At the r2SCAN+rVV10 level, the reaction Hf(NMe2)4 → C8H23HfN4* + H* (by C-H scission; Hf(NMe2)4 = tetrakis(dimethylamido)hafnium) at a full inhibitor layer of 2,2,6,6-tetramethyl-3,5-heptanedione (enol) (bound by Hthd → C11H19O2* + ½ H2; 1.9 per nm²) on clean ruthenium (0001) surface (lateral cell area: 1.57 nm²) shows a reacting C–H bond distance at the saddle point of 1.74 Å, a reacting H–Ru bond distance at the saddle point of 1.80 Å and a reacting C–Ru bond distance at the saddle point of 3.42 Å.
According to r2SCAN+rVV10, the reaction HfCp(NMe2)3 → C11H22HfN3* + H* (by C-H scission; HfCp(NMe2)3 = (cyclopentadienyl)tris(dimethylamido)hafnium) at a full inhibitor layer of 1,3-dimethylimidazol-2-ylidene (bound by IMe → C5H7N2* + ½ H2; 3.4 per nm²), less one molecule per cell, on clean tungsten (110) surface (lateral cell area: 1.48 nm²) has a reacting C–H bond distance at the saddle point of 1.49 Å, a reacting H–W bond distance at the saddle point of 1.83 Å and a reacting C–W bond distance at the saddle point of 2.20 Å.